| Formula | Case | Functional | Remark | ¹⁷O quadrupole coupling C_Q (eQV_zz/h) [MHz] |
|---|---|---|---|---|
| InGaZnO4 quenched into the amorphous state at 270 K ps⁻¹ | O atom (bonded to 3 In and 1 Ga; 3.49 Å from the defect) at an O vacancy holding one H (charge -1; as H on metal; the missing O was bonded to 1 In, 1 Ga and 1 Zn; nearest metals Zn at 1.6 Å, In at 2.0 Å, Ga at 2.5 Å, Zn at 3.1 Å and Zn at 3.5 Å) | LAK on r2SCAN geometries | such values missed their lab check; a learned potential made the glass; it may ionize in a larger cell; metals trap two of the electrons, and in HSE06 such forms are almost never as stable as charge +1; includes a lasting rearrangement of the glass | 3.12 |